{"formula": "AlN(10-10) fully covered with Al–OH and N–H groups (one adsorbate per top-layer Al or N)", "case": "band of the antisymmetric C-H stretch of CH3 bonded to N (the lower in wavenumber of 2 such; 5 modes per cell) at the reacting site after the step O-H* + Hf(NMe2)4 → O-Hf(NMe2)3* + HNMe2, 0.9 nm² cell", "xc": "PBEsol", "remark": "the product may have lower forms", "intensity-weighted mean harmonic frequency [1/cm]": 2866}
{"formula": "vitreous Na2Si2O5", "case": "reaction Si-O + HF → Si-F + H-O of one molecule with one Si-O bond, at one 1.61 Å bond picked as typical, with the attacked Si bonded to 4 O, and the leaving O to 2 Si at an angle of 162° to the bond, at the transition state", "xc": "r2SCAN+rVV10", "remark": "a learned potential made the glass; other bonds change too; leaves out any barrier to the bond's final parting; a higher saddle may lie on the way", "net Bader charge of the silicon atom under attack [e]": 3.27, "Bader charge on the leaving O atom [e]": -1.57, "Bader charge q of the F from the incoming molecule [e]": -0.84, "net Bader charge on the transferring H [e]": 0.70}
{"formula": "the reaction Ti(C6H6)2* → Ti(cyclo[CCHCHCHCHCH])(C6H6)* + H* on Si/Ti-terminated Ti5Si3(0001)", "xc": "optB88-vdW//rev-vdW-DF2", "remark": "this method puts whole depositions too far uphill; the program warned about an electronic state", "ΔEr (each adsorbed species calculated separately) [eV]": -2.42}
{"formula": "polar orthorhombic (Pca21) ZrO2 with Sc on 3.12% of the cation sites and V on 3.12% of the cation sites", "case": "stress-free, one quasi-random Zr30ScVO64 cell, uniform polarization reversal with oxygen crossing the cation planes, through Pbcm", "xc": "r2SCAN+rVV10", "remark": "not checked against measurements", "ferroelectric switching barrier [meV per formula unit]": 124.9, "end-point energy difference of the switching path (final minus initial) at fixed dopant arrangement [meV per formula unit]": -1.0, "ferroelectric polarization Ps along c, half of the total reversal 2P_s [μC/cm2]": 71.2}
{"formula": "H-terminated Ge(111) surface, one H atop each top Ge atom, after Br substitution of 2.4 H nm⁻²", "case": "1.25 nm² cell", "xc": "r2SCAN+rVV10", "remark": "this method missed its lab check on level shifts", "E_VBM − E_vac for the upper half of the slab [eV]": -5.29, "LUMO energy of the top half of the slab with respect to the vacuum level [eV]": -4.50}
{"formula": "non-crystalline In-Zn oxide of metal composition In:Zn = 1:5", "case": "O atom (neighbours Zn at 1.89 Å (which has 3 O), Zn at 1.89 Å (4 O), Zn at 1.90 Å (4 O); 3.46 Å from the defect) at an O vacancy with one H 2.2 Å away (charge -1; as H on metal; the missing O was bonded to 4 Zn; the metals nearest to the vacant site are Zn at 1.6 Å, Zn at 1.6 Å, Zn at 1.9 Å, Zn at 2.3 Å and Zn at 3.4 Å)", "xc": "HSE06 on r2SCAN geometries", "remark": "such values missed their lab check; a learned potential made the glass; it may ionize in a larger cell; metals trap two of the electrons, and in HSE06 such forms are almost never as stable as charge +1", "¹⁷O quadrupole coupling C_Q (eQV_zz/h) [MHz]": 4.46, "asymmetry parameter η of the electric field gradient tensor": 0.33}
{"formula": "transition state for H diffusion into Mo(100)", "case": "1.3 H atoms/nm², between its most stable site on the surface and that up to 2.15 Å deep", "xc": "rev-vdW-DF2", "remark": "rough, as the saddle is mainly a motion of other atoms", "frequency ν of the softer of the two H vibrations perpendicular to the diffusion path, host held fixed [1/cm]": 760, "higher frequency of the two H modes orthogonal to the reaction coordinate in a rigid host [1/cm]": 1487}
{"formula": "GeH3OH + H2O → GeH2(OH)2 + H2 protolysis transition state in the gas phase", "case": "singlet path", "xc": "ωB97X-D3(BJ)", "imaginary-mode wavenumber (magnitude) [1/cm]": 1299, "Ge–H bond length (additional bond between the reactants) [Å]": 2.00, "Ge–H Mayer BO (additional inter-reactant bond)": 0.15, "Hirshfeld group charge Q of the atoms originating from the first reactant [e]": -0.04}
{"formula": "polar orthorhombic (Pca21) ZrO2 with Mg on 6.25% of the cation sites and Ta on 12.5% of the cation sites", "case": "stress-free, one quasi-random Zr26Ta4Mg2O64 cell, uniform polarization reversal with oxygen crossing the cation planes, through Pbcm", "xc": "LDA", "remark": "the same calculation in r2SCAN+rVV10 missed its lab check; real films switch at far lower fields", "intrinsic coercive field from the maximum slope of the switching path, forward [MV/cm]": 14.7, "intrinsic coercive field for backward switching, from the steepest slope of the energy path [MV/cm]": 15.8}
{"formula": "Ba4Ti3O10 in the Ruddlesden-Popper structure", "case": "(001) film at +2% biaxial strain, space group Fmm2, the ideal Ruddlesden-Popper cell's axes a ≤ b", "xc": "PBEsol on r2SCAN+rVV10 geometries", "remark": "this method missed its lab check", "ε∞,aa": 5.23, "relative permittivity at optical frequencies for E ∥ b": 5.23, "clamped-ion dielectric constant in the c direction": 5.50}
{"formula": "non-crystalline In-Ga oxide of metal composition In:Ga = 1:1", "case": "Ga atom (neighbours O at 1.83, 1.86, 1.87 and 1.90 Å; nearest metal In at 3.12 Å; 5.82 Å from the defect) at an O vacancy holding one H (charge 0; as H on metal; the missing O was bonded to 1 In and 2 Ga; nearest metals Ga at 1.8 Å, In at 2.1 Å, Ga at 2.8 Å, In at 3.5 Å and Ga at 3.7 Å)", "xc": "LAK on r2SCAN geometries", "remark": "not checked against measurements; a learned potential made the glass; it may ionize in a larger cell; the isotropic part lacks core polarization; this form is never the stable one in HSE06", "isotropic hyperfine coupling a_iso of gallium-69 [MHz]": 104, "principal ⁶⁹Ga hyperfine coupling constant of smallest magnitude [MHz]": 102, "gallium-69 principal hyperfine parameter A of intermediate magnitude [MHz]": 102, "⁶⁹Ga hyperfine principal value (largest in magnitude) [MHz]": 109}
{"formula": "rhombohedral zinc indium gallium oxide ZnInGaO4", "sg": "#160", "case": "gadolinium replacing zinc, ordered model, charge +1", "xc": "r2SCAN + T-matrix", "remark": "not checked against measurements; the defect's scattering is probably a little low; a charged defect's resonance can depend on the cell's size; the real, disordered material conducts heat much less well", "lowest resonance frequency in phonon scattering from the phase shifts, including broad resonances [THz]": 2.1}
{"formula": "gas-phase ligand exchange Rh(hfac)(CO)2 + SiH3N(CH3)2 → Rh(N(CH3)2)(CO)2 + SiH3OC(CF3)(CHC(CF3)(O))", "case": "hfac: hexafluoroacetylacetonate", "xc": "PBE0-D3(BJ)//ωB97X-D3(BJ)", "remark": "not checked against measurements", "enthalpy of reaction at 298 K [kJ/mol]": 143.0}
{"formula": "cubic Y2O3", "sg": "Ia-3", "case": "Cl on O's site, net spin 0 μB at charge +1 and 1 μB at charge 0", "xc": "r2SCAN", "remark": "the host also self-traps holes; such values missed their lab check", "full width at half maximum of the emission band at 0 K for hole capture at charge 0 [eV]": 0.54}
{"formula": "trigonal YOF", "case": "potassium replacing yttrium", "xc": "DD-RSH-CAM", "emission FWHM at 300 K for electron capture in charge state -1 [eV]": 0.77}
{"formula": "amorphous In-Ga-Zn oxide (In:Ga:Zn = 1:3:6)", "case": "O atom (bonded to 2 Ga and 1 Zn; 3.95 Å from the defect) at an O vacancy with one H 2.3 Å away (charge -1; as H on metal; the missing O was bonded to 1 Ga and 3 Zn; the metals nearest to the vacant site are Ga at 1.5 Å, Zn at 1.7 Å, Zn at 1.7 Å, Zn at 2.6 Å and In at 3.4 Å)", "xc": "r2SCAN", "remark": "such values missed their lab check; a learned potential made the glass; metals trap two of the electrons, and in HSE06 such forms are almost never as stable as charge +1", "¹⁷O quadrupole coupling C_Q (eQV_zz/h) [MHz]": 4.50, "asymmetry parameter η of the electric field gradient tensor": 0.66}
{"formula": "β-Ga2O3", "sg": "#12", "case": "carbon replacing oxygen neighboring tin replacing gallium, charge +1, on the O site with 3 Ga at 1.84 to 1.94 Å and the Ga site with 6 O at 1.94 to 2.07 Å, atom: Sn with 5 O at 2.05 to 2.20 Å and 1 C at 2.09 Å, part of the defect", "xc": "HSE06 ΔSCF on r2SCAN geometries", "remark": "such values missed their lab check, which had only other elements", "ΔEB(Sn 3d) relative to Sn_Ga (q = +1) [eV]": -0.55}
{"formula": "Hf", "sg": "P63/mmc", "case": "C trapped at a vacancy, C next to 6 Hf, including the vacancy's formation, C taken from diamond", "xc": "RPBE on rescaled r2SCAN geometries", "remark": "not checked against measurements; a site further from the vacancy may bind it more", "E_sol (no ZPE) [eV]": 0.43}
{"formula": "F diffusion along the coincidence interface of W(110) with N-terminated TiN(111)", "case": "matched at 14:13 surface cells, rotated by 0.8°, TiN strained by 0.8% and -2.2%", "xc": "RPBE", "remark": "the same calculation in r2SCAN missed its lab check; an idealized interface", "energy of substitutional F above the most favourable F configuration there [eV]": 0.00, "excess energy of the F_W–V_W defect complex over the most favorable F state there [eV]": 0.83}
{"formula": "orthorhombic nickel silicide NiSi", "sg": "#62", "case": "Cl on Si's site near Si on Ni's site", "xc": "r2SCAN", "remark": "not checked against measurements", "formation energy relative to that of off-center Cl on Ni's site [eV]": -0.25}
{"formula": "amorphous In-Ga-Zn oxide (In:Ga:Zn = 1:3:2)", "case": "O atom (neighbours Ga at 1.79 Å (which has 4 O), Zn at 1.93 Å (5 O), In at 2.02 Å (4 O); 2.49 Å from the defect) at an O vacancy with one H 2.4 Å away (charge 0; as H on metal; the missing O was bonded to 2 In, 1 Ga and 1 Zn; the metals nearest to the vacant site are In at 2.0 Å, In at 2.1 Å, Ga at 2.2 Å, Zn at 2.5 Å and Zn at 3.6 Å)", "xc": "HSE06 on r2SCAN geometries", "remark": "a learned potential made the glass; this form is never the stable one in HSE06", "s-projected atomic spin population (PAW sphere) [electrons]": 0.004, "p contribution to the atom's net spin in its projector augmented-wave (PAW) sphere [electrons]": 0.050}
{"formula": "Sc_Al defect in the topmost plane of the Al-terminated (100) surface of NiAl", "xc": "r2SCAN+rVV10 on rescaled rev-vdW-DF2 geometries", "remark": "the same calculation in rev-vdW-DF2 missed its lab check on pure metals", "E_seg (vs. equivalent site 5.7 Å deep, negative when this site is preferred) [eV]": -1.59}
{"formula": "amorphous phase of In-Ga-Zn-O with 2:1:2 cation stoichiometry", "case": "Zn atom (bonded to 4 O; 2.68 Å from the defect) at an O vacancy holding one H (charge +1; as H on metal; the missing O was bonded to 1 In, 1 Ga and 1 Zn; nearest metals Ga at 1.9 Å, Zn at 2.2 Å, Zn at 2.7 Å, In at 3.0 Å and Ga at 3.7 Å)", "xc": "HSE06 on r2SCAN geometries", "remark": "such values missed their lab check; a learned potential made the glass", "⁶⁷Zn NMR quadrupolar coupling parameter C_Q [MHz]": 20.9}
{"formula": "hydrogenated amorphous silicon carbide (a-SiC:H, 42 at.% H, Si40C44H60 cell)", "case": "reaction Si-H + H2S → Si-SH + H2 of one molecule with one Si-H bond, at one 1.49 Å bond picked for a low product, with the attacked Si bonded to 1 H and 3 C, and the leaving H to 1 Si", "xc": "rev-vdW-DF2 on r2SCAN+rVV10 geometries", "remark": "the same calculation in r2SCAN+rVV10 missed its lab check on reaction energies; the glass is a bond-switching model", "energy of reaction (referenced to the free gas and pristine glass, with the byproduct desorbed to the gas phase, negative when favorable) [eV]": -0.75}